Calculated properties

BaAu2BiSb (space group No. 129) / DFT (PBEsol) (remark: without LO-TO splitting) / highest zone-center phonon frequency: 166 cm⁻¹